DFT results

Task: estimate the r2SCAN ΔSCF on r2SCAN+rVV10 geometries result for a surface Co atom (bonded to 9 Co, and to Cl of the adsorbate; level with the adsorbate-free surface's top heavy atom; one of 6 alike) beside reacted SOCl2 (split into S (on Co), O (on Co) and 2 × Cl (on Co)) on clean Co(0001) (coverage 1.19 × 10¹⁴ cm⁻²) (remark: other products may be lower; about the mean of a spin-split line).
Answer: Co 2p3/2 BE shift from the substrate signal -0.16 eV, initial-state contribution to the substrate-referenced cobalt 2p3/2 binding-energy shift -0.16 eV and relaxation contribution to the Co 2p3/2 chemical shift with respect to the substrate peak 0.00 eV